First-principles data

TiAl2Si in #139, in the unit cell of ZrAl2Si by LDA → electronic DOS in a window of about ±0.2 eV centered on the Fermi energy 0.524 states/eV per atom, Fermi-surface average of v_F 3.744 10⁵ m/s